Simulation summary

α-cristobalite SiO2(101) with 4.9 single silanols per nm², reaction O-SiH3* + H → O-SiH2* + H2 (hydrogen abstraction by a radical; following O-H* + SiH3(NiPr2) → O-SiH3* + HNiPr2; the grafted Si is bonded to one O of the surface), 1.63 nm² cell by HSE06-D3(BJ)//r2SCAN+rVV10 -> slab ε_LUMO referenced to the vacuum level (after the step, any evolved gas removed) -3.05 eV
Si(111):Cl, reaction AsH3(g) + Cl* → AsH2* + HCl(g) (exchange with a surface group; the two bonds swap partners) at a surface Si atom, calculated in a cell of 1.15 square nanometers by HSE06-D3(BJ)//r2SCAN+rVV10 (remark: its k-points omit Γ, so the gap may be too wide) -> slab ε_LUMO referenced to the vacuum level (after the step, any evolved gas removed) -4.52 eV